Task: estimate the LDA on PBEsol geometries result for antisite disorder in YSi (space group Cmcm) (long-range order parameter 0.75, where 1 is ordered and 0 random) (remark: the lattice partly rebuilt itself on relaxing; a cell changed shape, which a film might not allow).
Answer: N(E_F) 0.64 states/(eV atom) and excess energy per atom over the defect-free crystal 0.273 eV/atom

Q: What does PBEsol give for randomly placed Ir atoms on Ni sites in NiSi (space group Pnma) (12.0 per 100 lattice sites, or 24% of the Ni sites)?
A: The N(E_F) is 0.26 states/(eV atom).

Q: What does PBEsol give for a random distribution of La on the Al sublattice of Al2La (space group #227) (5.9 defects per 100 lattice sites, i.e. 9% of the Al sublattice) (remark: from only two cells)?
A: The N(E_F) is 0.66 states/(eV atom).

Task: estimate the RPBE on rescaled r2SCAN geometries result for a freestanding [100]-oriented nanowire, 0.81 nm in diameter, of Al3Hf (space group #139) (D0₂₂ structure, 12 atoms per repeat, Al9Hf3) (remark: functionals differ widely on its moments).
Answer: N(E_F) 0.693 states/(eV atom)

Task: estimate the LDA on PBEsol geometries result for structurally amorphous CoSi (melt-quench structure, spins initialised parallel) (remark: a learned potential made the glass).
Answer: electronic density of states at the Fermi energy 0.56 states/(eV atom) and energy above the P213 crystal 0.273 eV/atom

Q: What does PBEsol give for a random distribution of Re on the Ru sublattice of Ru (space group #194) (c = 6.2/100 per lattice site)?
A: The N(E_F) is 0.82 states/(eV atom).

Q: What does r2SCAN give for a free-standing 1.71 nm diameter [100] nanowire of NbP (space group I41md) (48 atoms per repeat, as Nb24P24) (remark: magnetic here, unlike the bulk, perhaps spuriously)?
A: The N(E_F) is 0.430 states/(eV atom).

Q: What does PBEsol give for a random distribution of Si on the Lu sublattice of LuSi (space group #63) (6.2 defects per 100 lattice sites, i.e. 12% of the Lu sublattice) (remark: many defects may have changed form on relaxing)?
A: The N(E_F) is 0.47 states/(eV atom).

Task: estimate the PBEsol on rescaled r2SCAN geometries result for a free-standing 0.2 nm thick (100) film of Nb3Al (space group Pm-3n) (1 atomic layer, both faces Al/Nb-terminated) (remark: functionals differ widely on its moments).
Answer: N(E_F) 1.39 states/(eV atom)

Task: estimate the LDA on PBEsol geometries result for antisite mixing between the sublattices of TiSi (space group #62) (long-range order parameter S = 0.75 (S = 1 fully ordered, S = 0 fully random), ferromagnetic starting moments) (remark: the lattice partly rebuilt itself on relaxing; a cell changed shape, which a film might not allow; relaxed without spin).
Answer: N(E_F) 0.63 states/(eV atom) and excess energy per atom over the defect-free crystal 0.289 eV/atom

Task: estimate the PBEsol result for randomly placed Sb atoms on Al sites in Al (space group Fm-3m) (12.0 per 100 lattice sites) (remark: a cell changed shape, which a film might not allow).
Answer: N(E_F) 0.44 states/(eV atom)

Task: estimate the RPBE on rescaled r2SCAN geometries result for a self-supporting film (orientation (111), thickness 1.85 nm) of TiAl (space group #123) (hkl in the 4-atom cell basis, number of atomic layers = 8) (remark: a lower magnetic state may have been missed; functionals differ widely on its moments).
Answer: N(E_F) 0.876 states/(eV atom)

Q: What does PBEsol give for a random distribution of Ta on the Zr sublattice of ZrN (space group #225) (12.0 defects per 100 lattice sites, i.e. 24% of the Zr sublattice)?
A: The N(E_F) is 0.35 states/(eV atom).